Calculated properties

compound, symmetry, case, functional, remark, defect formation enthalpy ΔH_f [eV]
tetragonal Ca3Pd2, P4/mbm, "neutral calcium vacancy (6-fold site), supercell of 30 atoms, under calcium-rich conditions", HSE06, doubtful: it includes the strain energy of another functional's geometry, 2.36